MEAM (force field) run on VPt3(0001) [P63/mmc, #194], thickness t = 8.9 Å finished: surface energy = 1.96 J/m²
DFT-r2SCAN run on BaCa2Mg2Sn2(10-11) [R-3m, #166], thickness t = 8.7 Å finished: work function = 3.13 eV
DFT (LDA) run on Sn5S6Se4 [C2/m] finished: hole mass (harmonic mean over directions) = 0.686 m_e
PET-OMat-S (machine-learned potential) run on ZrNbMn4(10-10) [P-3m1, #164], thickness t = 8.3 Å finished: surface energy = 2.37 J/m²
DFT-PBEsol run on Y3NbRu4(110) [P4/mmm, #123], thickness t = 4.6 Å finished: work function = 2.92 eV
HSEsol run on MgSc2B6(10-10) [P6/mmm, #191], thickness t = 4.7 Å finished: density of states within about 0.2 eV of the Fermi level = 0.327 states/eV per atom
DFT-PBEsol run on Ca3Pt8In [Cm], Sc substituting for Ca (next to 4 Ca and 12 Pt), 1 in 9 finished: density of states within about 0.4 eV of the Fermi level = 0.503 states/eV per atom
DFT-r2SCAN run on ScRuNiZn [F-43m, #216], La atom occupying a Sc lattice site (LaSc), 1 in every 8 substituted finished: substitution energy = 1.58 eV
EV93 run on In2Ga4P5As [P3m1, #156] finished: calculated widest gap near the Fermi level = 1.250 eV, calculated gap between filled and empty levels = 1.250 eV
DFT-r2SCAN run on tetragonal spinel ZnV2O4, Ga atom occupying a vanadium lattice site (Ga_{V}), 1 in every 8 substituted (remark: doubtful: the cells may be in different spin or electronic states, so their differences needn't come from the stated change) finished: substitution energy = 1.22 eV
DFT-HSE06 run on TlCdInBr6, (11-20) film, about 10 Å thick finished: calculated band gap = 3.79 eV
DFT (LDA) run on Ca5In [P4/mmm] finished: density of states within about 0.4 eV of the Fermi level = 0.992 states/eV per atom
PBEsol+DMFT run on Ti2CrIr [Fm-3m], Rh substituting for Ir, 1 in 8 finished: largest lasting moment of a d shell in the paramagnet = 0.674 μB, largest instantaneous moment of a d shell = 2.059 μB
DFT-HSE06 run on Fe3AlSi2 [P4/mmm, #123] (remark: doubtful: it includes the strain energy of another functional's geometry) finished: formation energy = 0.00 eV per atom
DFT-HSE06 run on CaCu2Al [P63/mmc, #194], neutral antisite Ca on the Al sublattice (CaAl), 32-atom supercell, elemental reference states (remark: doubtful: it includes the strain energy of another functional's geometry) finished: formation energy = 2.35 eV
TM run on Y2HfZrN4 [P2/m, #10], neutral vacant Hf site (VHf), calculated in a cell of 64 atoms (remark: doubtful) finished: density of states within about 0.4 eV of the Fermi level = 0.165 states/eV per atom